Simulation summary

## amorphous SiOCN with 11 at.% H (Si40O40N18C10H14 model), one NO molecule, most stable location in one simulation box, center-to-nearest-atom distance in undisturbed glass: 3 Å, shortest contact: O···H 2.45 Å
r2SCAN on r2SCAN+rVV10 geometries results
remark: not checked against measurements; the glass is a bond-switching model; the search can miss sites where the gas takes an electron or reacts
dissolution energy (referenced to the free gas, negative if favorable): -0.15 eV

## isolated system of one neutral sulfur atom and one neutral iron atom, positive sign corresponds to δ+ on Fe, lowest electronic state obtained
scalar-relativistic r2SCAN results
dipole moment at a separation of 0.5 Å: 4.96 D
dipole moment at a separation of 0.6 Å: 4.40 D
dipole moment at a separation of 0.7 Å: 3.75 D
dipole moment at a separation of 0.8 Å: 3.49 D
dipole moment at a separation of 0.9 Å: 2.61 D
dipole moment at a separation of 1 Å: 1.90 D

## tetragonal zirconia, Ag_i defect
r2SCAN results
remark: this charge state isn't settled
shortest Ag–O bond length, q = +4: 2.09 Å

## polar orthorhombic (Pca21) ZrO2 with Ga on 6.25% of the cation sites and Nb on 6.25% of the cation sites, stress-free, one quasi-random Zr28Ga2Nb2O64 cell, single domain, axis 1 the long one and 3 along the polarization as counted from fluorite
LDA results
remark: not checked against measurements
piezoelectric charge coefficient (d33): -3.2 pm/V
piezoelectric charge coefficient (d31): -2.7 pm/V
piezoelectric charge coefficient (d32): -3.2 pm/V
piezoelectric charge coefficient (d15): -3.0 pm/V
piezoelectric charge coefficient (d24): 12.1 pm/V
clamped-film piezoelectric coefficient d33,f along c: -5.11 pm/V

## the gas-phase dissociative ionization e⁻ + Zn(SiMe3) → Zn⁺ + SiMe3 + 2 e⁻
B2GP-PLYP-D3(BJ)//ωB97X-D3(BJ) results
remark: not checked against measurements
0 K thermochemical limit for the reaction: 9.88 eV

## Cu2O(100) with 5.6 bridging OH/nm² (model of native copper oxide), reaction Hf(NMe2)4 → Hf(NMe2)3* + NMe2* (Hf(NMe2)4 = tetrakis(dimethylamido)hafnium) at a full inhibitor layer of aniline (bound by aniline + OH* → C6H6N* + H2O; 4.2 per nm²), less one molecule per cell,, slab cell with a surface area of 1.43 nm²
r2SCAN+rVV10 results
remark: not checked against measurements; the top may be a constrained point on the way into the layer
saddle-point energy relative to the isolated reactants: 1.06 eV

## aqueous cleavage of the Si-O bond of SiF3-OPO(OH)2 (a cluster model of phosphosilicate glass) by F⁻, associative attack at 1 molar etchant, with 3 more water molecules included explicitly
ωB97M-V/SMD//B3LYP-D4 results
remark: this method missed its lab check; no saddle was found, so a constrained structure stands in for it
ΔG‡(TS1) vs. separated reactants (Si–O formation, 25 °C): -23.8 kJ mol⁻¹

## amorphous HfO2 with 6.7 OH per nm², surface Hf atom (bonded to 6 O, and to 2 O of the adsorbate; 3.1 Å below the adsorbate-free surface's top heavy atom) beside reacted CF3COOH (split into C2F3O2 (on Hf) and H (on O)), coverage 0.84 per nm²
HSE06 ΔSCF on r2SCAN+rVV10 geometries results
remark: its lab check passed, but had no case like this; one small patch, and a learned potential made the glass; other products may be lower; less sure for a transition metal in a compound
Hf 4f7/2 chemical shift referenced to the substrate's own Hf 4f7/2 line: 0.52 eV

## gas-phase ion-pair formation e⁻ + PMe2(OSiMe3) → PMe(OSiMe3)⁺ + CH3⁻ + e⁻
ωB97M-V//ωB97X-D3(BJ) results
remark: not checked against measurements
0 K thermochemical limit for the reaction: 9.75 eV

## diamond cubic Si [Fd-3m], Re on Si's site
DD-RSH-CAM results
0–0 transition energy for electron capture starting from charge state 0: 0.66 eV

## carbon at the coincidence-lattice interface between the (111) face of Cu and the (0001) face of Ti, one solute atom per 0.66 nm², with Ti strained -0.6% and -0.6% to fit a 4:3 surface-cell match at 30° rotation
r2SCAN results
remark: not checked against measurements; an idealized interface, with no sites tried inside the Ti; a lower, rearranged form isn't counted; the conductor would break within itself first
interstitial-solute segregation energy to the Cu fracture surface from bulk copper (negative for favorable segregation): -0.28 eV

## reaction CH3OH* → CH3* + OH* on Rh(111) precovered with 1.9 acac per nm², 1.57 nm² cell, acac: acetylacetonate
rev-vdW-DF2 results
remark: this method missed its lab check on clean surfaces' barriers
forward activation barrier from the adsorbed reactant: 1.84 eV
reverse activation barrier from the separately adsorbed products: 1.87 eV
TS energy vs. gas-phase reactant: 0.89 eV

## (101) surface of α-cristobalite SiO2 with a single-silanol density of 4.9 nm⁻², surface O atom (bonded to Si, and to Si of the adsorbate; 0.1 Å above the adsorbate-free surface's top heavy atom) beside the adsorbed product of the step O-SiH2(NEt2)* + NH3 → O-SiH2(NH2)* + HNEt2 (earlier: SiH2(NEt2)2 binds at O-H and loses NEt2 as HNEt2), adsorbed at an areal density of 0.61/nm²
r2SCAN+rVV10 results
remark: the product may have lower forms
bond distance R(O–Si): 1.60 Å
interatomic distance of the O-Si bond (substrate to adsorbate): 1.62 Å

## gaseous In(allyl), name: (allyl)indium
B2GP-PLYP-D3(BJ)//ωB97X-D3(BJ) results
remark: not checked against measurements
anion VDE: 0.29 eV

## Hf0.5Zr0.5O2 (orthorhombic, (100) orientation) on SiO2 (amorphous), Si atom (bonded to 3 O at 1.64 to 1.65 Å and 1 Si at 2.41 Å; 1.4 Å from the defect's centre; 0.8 Å into the amorphous SiO2 from the interface) at an O vacancy (charge 0; 2.1 Å into the amorphous SiO2 from the interface) in a stack
HSE06 ΔSCF results
remark: atoms' shifts narrowly missed their lab check; one small model of the interface; the alloy is an ordered stand-in; the frozen core made Si's shifts 12% too large in test molecules
XPS binding-energy shift of Si 2p from the same atom's defect-free value: -0.49 eV

## TiSi2 [Cmcm], free-standing 0.9 nm thick (010) film, 6 atomic layers, both faces Si-terminated and cut 1.99 Å above the next Ti layer, 300 K, current along [100], by projection on atomic spheres
r2SCAN results
G_layer/G_total (ballistic, layer 1 from the top, Si): 16.7 %
G_layer/G_total (ballistic, layer 2 from the top, Ti): 31.0 %
G_layer/G_total (ballistic, layer 3 from the top, Si): 2.3 %

## decomposition of surface-bound Si2H6 to surface-bound SiH3SiH2 and H on Ir(111) with 7.8 coadsorbed Si atoms per nm², lateral cell area: 1.03 nm²
r2SCAN+rVV10//rev-vdW-DF2 results
remark: the same calculation in rev-vdW-DF2 missed its lab check on clean surfaces' barriers
forward activation barrier from the adsorbed reactant: 0.19 eV
reverse activation barrier from the separately adsorbed products: 1.60 eV
TS energy vs. gas-phase reactant: -0.17 eV

## the reaction CH3CH* → CH3C* + H* on Mo/Si-terminated tetragonal MoSi2(110)
RPBE//rev-vdW-DF2 results
forward activation barrier from the adsorbed reactant: 0.16 eV

## gaseous Pt(PF3), name: (trifluorophosphine)platinum
binary-encounter-Bethe (BEB) theory on Hartree-Fock orbitals with an ωB97M-V threshold results
remark: not checked against measurements; its ionization threshold is unsure; Hartree-Fock's electronic state may differ from DFT's
kiz (Maxwellian, Te = 2 eV): 3.8e-16 m³/s
kiz (Maxwellian, Te = 3 eV): 2.7e-15 m³/s
kiz (Maxwellian, Te = 5 eV): 1.6e-14 m³/s
kiz (Maxwellian, Te = 10 eV): 7.6e-14 m³/s

## O-transfer step from adsorbed O3 to the Cu(111) surface, O3* → O2* + O*
rev-vdW-DF2 results
remark: it probably has a faster way to split
O–O separation in the transition state of the bond undergoing scission: 1.64 Å
ν_imag of the transition state (magnitude, slab frozen): 254 cm⁻¹
net adsorbate charge at the transition state from Bader analysis: -1.13 e
ZPE correction to the forward barrier: -0.02 eV

## bare molybdenum(110), reaction MoOCl4 → MoOCl3* + Cl* at a full inhibitor layer of butanal (bound by butanal → C4H7O* + ½ H2; 5.9 per nm²), less one molecule per cell,, in-plane cell area 1.54 nm², pressure of the gas 10 Pa
transition-state theory on optB88-vdW//r2SCAN+rVV10 results
remark: not checked against measurements; a product has no bond to the surface, and might desorb; from a constrained structure, not a true saddle; the adsorbed precursor is ionized, so this holds only at about one per cell; the product can fall back, so it assumes a further step that takes 1 s; the rate leaves out the wait in a deeper state, so may be far too fast; the top may be a constrained point on the way into the layer; with estimated vibrations
log10(r_net / s⁻¹) per site at 250 °C, competing reactions neglected: -1.2
log10(r_net / s⁻¹) per site at 400 °C, competing reactions neglected: -1.5
log10(r_net / s⁻¹) per site at 550 °C, competing reactions neglected: -3.4

## 4H-silicon carbide, B_C-O_i, 4H polytype, +1 charge state, C site with 4 Si neighbors at 1.89 Å
r2SCAN results
average partial charge from Bader analysis of 4 carbon atoms 3.3 Å away from the defect center: -2.72 e
net Bader charge of one silicon atom located 3.5 Å from the centre of the defect: 2.74 e
net Bader charge of one silicon atom located 4.7 Å from the centre of the defect: 2.70 e
net Bader charge of one carbon atom located 4.9 Å from the centre of the defect: -2.73 e

## SiH3CH2CHCH2* → SiH2CH2CHCH2* + H* step on the Si-terminated PtSi(011) slab (axes b < a < c)
RPBE//rev-vdW-DF2 results
remark: not checked against measurements
reaction energy with each species adsorbed separately: -0.78 eV

## CuAu-type In0.5Ga0.5As, V_In defect, alloy with ordered site occupancies, energetically preferred defect structure taken separately for each charge
HSE06 results
remark: not checked against measurements
thermodynamic transition level ε(-1/-2) relative to the valence band maximum at a hydrostatic volumetric strain of -1.5%: 0.463 eV
thermodynamic transition level ε(-1/-2) relative to the valence band maximum at a hydrostatic volumetric strain of +1.5%: 0.460 eV
defect level E(-1/-2) − Ev, (001) biaxial strain of -2%: 0.490 eV
(-1/-2) charge transition level above the VBM at -1% strain under uniaxial stress along [100] of the tetragonal cell, most favorable defect orientation: 0.384 eV
(-1/-2) charge transition level above the VBM at +1% strain under uniaxial stress along [100] of the tetragonal cell, most favorable defect orientation: 0.383 eV

## perovskite BaTiO3 with 2 Y for Ti and 1 O vacancy in 8 formula units, lowest arrangement found, stress-free, space group P1, pseudocubic axes a ≤ b ≤ c
PBEsol results
remark: the same calculation in PBEsol on the r2SCAN+rVV10 structure missed its lab check
optical dielectric constant ε_opt (E ∥ a): 5.12
optical dielectric constant along the b axis: 5.13
optical dielectric constant along the c axis: 5.00

## an adlayer of ScCp on Sc/Si-terminated ScSi(010) (axes c < a < b), 1.6 nm² cell
RPBE//rev-vdW-DF2 results
remark: not checked against measurements; the program warned about an electronic state
mean reaction energy per adsorbate for forming the adlayer from Sc(s), CH4(g) and H2(g), at 5.0 nm⁻²: 6.11 eV

## SiMe3(NMe2) adsorbed on β-Si3N4(0001) with 6.0 F and 6.0 NH per nm², coverage 0.67 × 10¹⁴ cm⁻², molecular state
CCSD(T)-corrected RPA+rSE//r2SCAN+rVV10 results
remark: not checked against measurements
binding energy to the surface (negative if bound): -0.43 eV

## bare TiN(100), reaction [C4H9O3P]H* + RuO4 → [C4H9O3P]ORuO2(OH)* at a full inhibitor layer of butylphosphonic acid (bound by BuPO3H2 → PC4H10O3* + ½ H2; 5.6 per nm²), 1.78 nm² cell, gas at 10 Pa
transition-state theory on optB88-vdW//r2SCAN+rVV10 results
remark: not checked against measurements; an unconfirmed saddle; its electronic state is in doubt; the adsorbed precursor is ionized, so this holds only at about one per cell; with estimated vibrations
Arrhenius Ea of the reaction from the adsorbed state at 250 °C: 1.36 eV
log k (base 10, k in s⁻¹) for the surface reaction from the adsorbed state at 250 °C: -2.3

## bare tungsten(110), reaction Ru(EtCp)2 → C14H17Ru* + H* (by C-H scission; Ru(EtCp)2 = bis(ethylcyclopentadienyl)ruthenium) at a full inhibitor layer of pyridine (bound by pyridine → C5H4N* + ½ H2; 4.7 per nm²), less one molecule per cell,, slab cell with a surface area of 1.48 nm²
rev-vdW-DF2//r2SCAN+rVV10 results
remark: not checked against measurements; the inhibitors move aside, over an unknown barrier
saddle-point energy relative to the isolated reactants: 0.34 eV
ETS − EIS, with the adsorbed state as initial state (IS): 1.43 eV
inhibitor-induced shift in transition-state energy (inhibited minus uninhibited surface, each at its best site): 3.80 eV
reaction energy with the products still adsorbed, referenced to the separated reactants: -0.34 eV

## the gas-phase ion-pair formation e⁻ + NbO(NH2)3 → Nb(NH2)3⁺ + O⁻ + e⁻
r2SCAN-D4//ωB97X-D3(BJ) results
remark: not checked against measurements; a structure keeps a stray imaginary mode
0 K thermochemical limit for the reaction: 12.18 eV

## NiAl [Pm-3m], free-standing 1.82 nm thick (110) film, 9 atomic layers, with 8.6 O atoms/nm² adsorbed in an ordered layer on the top face, 300 K, current along [1-10]
PBEsol on rescaled r2SCAN geometries results
remark: not checked against measurements
ballistic conductance per unit width G/W: 13.9 G₀/nm
ballistic electrical conductance divided by cross-section area: 0.593 ×10¹⁵ S/m²
ratio of ballistic conductance per cross-sectional area to that of the bulk: 0.575
conductivity relative to bulk at the same constant relaxation time: 0.397
ballistic conductance relative to the clean film along the same crystal direction: 0.655

## S-adsorbed Al(111) (θ = 7.3 S/nm², initially adsorbate-free surface), A = 0.83 nm² per surface cell
r2SCAN+rVV10 results
remark: a rebuilt layer, which a real surface needn't reach
mean net atomic charge (Bader) of added S with 3 Al neighbours: -1.61 e
mean S-Al bond length for added sulfur bonded to 3 Al: 2.324 Å